Calculated properties

[DFT (r2SCAN)] interstitially incorporated C close to where the SiO₂ film meets the 4H-SiC(11̄00) substrate, 1.0 Å into the amorphous SiO2 from interface 1, bonded to 1 C + 1 O at charge +2, bonded to 1 O at charge -2 (remark: one site in one model; includes a wider rearrangement of the stack; its rebonding leaves an atom further out short of a bond; the same calculation in HSE06 missed its lab check): ε(+1/0) − E_VBM, 4H-SiC = 1.15 eV, ε(0/-1) − E_VBM, 4H-SiC = 2.33 eV
[DFT (r2SCAN)] In-Zn-O in the amorphous phase (In:Zn at. ratio 1:2), O atom (bonded to 1 In and 3 Zn; 2.67 Å from the defect) at an O vacancy holding two H (charge +2; as one H on metal and a hydroxyl; the missing O was bonded to 1 In and 3 Zn; nearest metals Zn at 1.9 Å, Zn at 2.0 Å, In at 2.2 Å, Zn at 2.2 Å and Zn at 2.8 Å) (remark: such values missed their lab check; a learned potential made the glass): ¹⁷O quadrupolar coupling constant C_Q = 2.29 MHz, asymmetry parameter of the nuclear quadrupole interaction = 0.48
[r2SCAN with HSE06 band edges] cubic strontium titanate, substitutional potassium on the titanium site (remark: a further charge may be stable): maximum stable charge state, q_max = -1 e, lowest stable charge state = -3 e
[LC-ωPBE-D3(BJ)/SMD//B3LYP-D4] the aqueous oxidation of the Si-P bond of SiH2(OH)-PH2 (a cluster model of phosphorus-doped silicon) by peracetic acid with HF, 3 further explicit waters, etchant at 1 mol/L, its parts already together, multistep oxidation (remark: this method missed its lab check; the change with temperature is unreliable; a lower path may exist): lg(k/s⁻¹) per bond from Eyring theory at 80 °C and c(preassociated etchant) = 1 mol/L = -3.5
[r2SCAN+rVV10] HfO₂:(La,Mo) in the polar Pca2₁ phase, on 12.5% and 6.25% of cation sites respectively, stress-free, one quasi-random Hf26La4Mo2O64 cell, single domain, axis 1 the long one and 3 along the polarization as counted from fluorite (remark: not checked against measurements): elastic modulus C11 = 276 GPa, elastic modulus C22 = 343 GPa, elastic modulus C33 = 342 GPa, elastic modulus C23 = 126 GPa, elastic modulus C13 = 92 GPa, elastic modulus C12 = 119 GPa
[r2SCAN+rVV10] perovskite SrZrO₃:Mg (1 Mg_Sr per 8 f.u.), stress-free, space group Pm, pseudocubic axes a ≤ b ≤ c (remark: not checked against measurements; the cell is polar, so this may be a frozen ferroelectric's response; includes local shifts around the defects): ionic dipole moment per unit volume from formal charges = 15.3 μC/cm²
[LC-ωPBE-D3(BJ)/SMD//B3LYP-D4] the aqueous cleavage of the Si-O bond of Si(OH)2F-OSi(OH)3 (a cluster model of SiO2) by HF, 4 further explicit waters, etchant at 1 mol/L, associative path (remark: this method missed its lab check): overall free-energy barrier ΔG‡ (25 °C, largest climb from the reactants or any earlier minimum) = 47.4 kJ/mol, log10 of the pseudo-first-order Eyring rate constant per bond in s⁻¹ at 25 °C and 1 mol/L etchant = 4.5
[r2SCAN on HSE06 geometries] monoclinic HfO₂ [No. 14], Ta_Hf-Zr_Hf associate, charge -1, spin 1, about C1 symmetry, nucleus: O with 2 Hf at 2.00 to 2.08 Å and 1 Ta at 2.12 Å, 2.12 Å from the atom with the most spin: e²qQ/h for ¹⁷O = -1.51 MHz, net unpaired spin inside the atomic Voronoi polyhedron = 0.077 electrons